Compound  Space group  Case  Method  Remark  Core energy above that of the lowest structure in r2SCAN [eV/Å]
cubic aluminum arsenide  No. 216  perfect 0° (screw) dislocation, Burgers vector 1/2⟨110⟩, line along ⟨110⟩, core structure: glide set, reconstructed with a double period, dipole array with cores 20 Å apart  HSE06 on r²SCAN geometries  the same calculation in r2SCAN missed its lab check; the lowest core is split in two, so its energy depends on the cell; the structures' cores lie at unlike spacings  0.058